Calculated properties

a-InGaZnO4 (low density, 5.53 g/cc), Ga atom (bonded to 4 O; 2.71 Å from the defect) at an O vacancy holding two H (charge 0; as two H on metals; the missing O was bonded to 1 In, 1 Ga and 1 Zn; nearest metals Zn at 2.6 Å, In at 2.6 Å, Ga at 2.7 Å, Zn at 2.9 Å and Zn at 3.2 Å) | r2SCAN (remark: such values missed their lab check; a learned potential made the glass) | quadrupole coupling C_Q of ⁷¹Ga: 23.8 MHz | field-gradient asymmetry η: 0.58
amorphous In-Ga-Zn-O (In:Ga:Zn = 3:1:2), Ga atom (bonded to 4 O at 1.83 to 1.89 Å), defect-free, melt-quenched sample 6 | r2SCAN (remark: such values missed their lab check; a learned potential made the glass) | quadrupole coupling C_Q of ⁷¹Ga: 18.2 MHz | field-gradient asymmetry η: 0.77
amorphous In-Ga-Zn-O (In:Ga:Zn = 1:2:1), Ga atom (bonded to 6 O at 1.93 to 2.09 Å), defect-free, melt-quenched sample 3 | LAK on r2SCAN geometries (remark: such values missed their lab check; a learned potential made the glass) | quadrupole coupling C_Q of ⁷¹Ga: 17.1 MHz
Ga2O3 in the amorphous phase, Ga atom (bonded to 4 O at 1.77 to 1.87 Å), defect-free, melt-quenched sample 4 | r2SCAN with semicore states (remark: such values missed their lab check; a learned potential made the glass) | quadrupole coupling C_Q of ⁷¹Ga: -28.2 MHz
amorphous In-Ga-Zn-O (In:Ga:Zn = 1:4:1), Ga atom (bonded to 4 O; 3.69 Å from the defect) at an O vacancy (charge +2; the missing O was bonded to 3 Ga; nearest metals Ga at 1.8 Å, Ga at 2.1 Å, Ga at 2.3 Å, In at 2.8 Å and Ga at 3.3 Å) | LAK on r2SCAN geometries (remark: such values missed their lab check; a learned potential made the glass; includes a lasting rearrangement of the glass; the sign means little, as η is near 1) | quadrupole coupling C_Q of ⁷¹Ga: 11.2 MHz
amorphous In-Ga-Zn oxide (In:Ga:Zn = 1:1:2), Ga atom (bonded to 4 O and 1 H; to 4 O without the defect; 1.78 Å from the defect) at an O vacancy holding one H (charge -1; as H on metal; the missing O was bonded to 2 Ga and 1 Zn; nearest metals In at 1.8 Å, Zn at 2.1 Å, Ga at 2.7 Å, In at 3.0 Å and Ga at 3.1 Å) | HSE06 on r2SCAN geometries (remark: such values missed their lab check; a learned potential made the glass; it may ionize in a larger cell; metals trap two of the electrons, and in HSE06 such forms are almost never as stable as charge +1) | quadrupole coupling C_Q of ⁷¹Ga: 23.1 MHz
amorphous Ga-Zn oxide (Ga:Zn = 2:1), Ga atom (bonded to 4 O; 3.97 Å from the defect) at interstitial H (charge +1; as a hydroxyl; nearest metals Zn at 2.3 Å, Ga at 2.4 Å, Zn at 2.6 Å, Zn at 2.8 Å and Ga at 3.1 Å) | LAK on r2SCAN geometries (remark: such values missed their lab check; a learned potential made the glass) | quadrupole coupling C_Q of ⁷¹Ga: 14.8 MHz
In-Ga-O in the amorphous phase (In:Ga at. ratio 1:1), Ga atom (bonded to 4 O at 1.81 to 1.85 Å), defect-free, melt-quenched sample 3 | HSE06 on r2SCAN geometries (remark: such values missed their lab check; a learned potential made the glass; the sign means little, as η is near 1) | quadrupole coupling C_Q of ⁷¹Ga: -5.9 MHz
In-Ga-O in the amorphous phase (In:Ga at. ratio 2:1), Ga atom (bonded to 4 O; 2.50 Å from the defect) at interstitial H (charge -1; as H on metal; nearest metals In at 1.9 Å, In at 1.9 Å, Ga at 2.5 Å, Ga at 2.6 Å and In at 3.2 Å) | LAK on r2SCAN geometries (remark: such values missed their lab check; a learned potential made the glass; usually not the lowest form at this charge; includes a lasting rearrangement of the glass) | quadrupole coupling C_Q of ⁷¹Ga: 30.9 MHz
amorphous In-Ga-Zn-O (In:Ga:Zn = 2:2:1), Ga atom (bonded to 5 O; 3.50 Å from the defect) at interstitial H (charge -1; as H on metal; nearest metals In at 1.9 Å, In at 2.0 Å, Zn at 2.5 Å, Ga at 2.7 Å and Zn at 3.1 Å) | HSE06 on r2SCAN geometries (remark: such values missed their lab check; a learned potential made the glass; usually not the lowest form at this charge; includes a lasting rearrangement of the glass; the sign means little, as η is near 1) | quadrupole coupling C_Q of ⁷¹Ga: 13.9 MHz
In-Ga-O in the amorphous phase (In:Ga at. ratio 1:2), Ga atom (with a share of the trapped electrons; neighbours O at 1.89, 1.90 and 1.95 Å; nearest metal In at 2.62 Å; 3.42 Å from the defect) at interstitial H (charge -1; as a hydroxyl; nearest metals Ga at 2.3 Å, Ga at 2.6 Å, Ga at 2.7 Å, In at 2.8 Å and Ga at 3.1 Å) | r2SCAN (remark: such values missed their lab check; a learned potential made the glass; metals trap two of the electrons, and in HSE06 such forms are almost never as stable as charge +1; includes a lasting rearrangement of the glass) | quadrupole coupling C_Q of ⁷¹Ga: -27.6 MHz | field-gradient asymmetry η: 0.41
amorphous In-Ga-Zn-O (In:Ga:Zn = 1:3:2), Ga atom (bonded to 4 O; 3.72 Å from the defect) at interstitial H (charge -1; as H on metal; nearest metals Zn at 1.7 Å, Zn at 1.7 Å, Ga at 2.8 Å, Ga at 3.0 Å and Ga at 3.4 Å) | r2SCAN (remark: such values missed their lab check; a learned potential made the glass; usually not the lowest form at this charge) | quadrupole coupling C_Q of ⁷¹Ga: -6.8 MHz | field-gradient asymmetry η: 0.52